{"formula": "RbNaZn2P2", "sg": "P-3m1", "case": "interstitial H, in the growth that favours it most", "xc": "r²SCAN with HSE06 band edges", "remark": "further charges may be stable", "formation energy with Fermi level at valence band top (charge +1) [eV]": 0.64, "formation energy with Fermi level at valence band top (charge -1) [eV]": 2.08}
{"formula": "hexagonal AgDy3GeS7", "sg": "P63", "case": "strontium-for-silver substitution", "xc": "r²SCAN with HSE06 band edges", "remark": "4f levels left out", "transition level above valence band (+1/-1) [eV]": 2.39, "transition level below conduction band (+1/-1) [eV]": 0.54}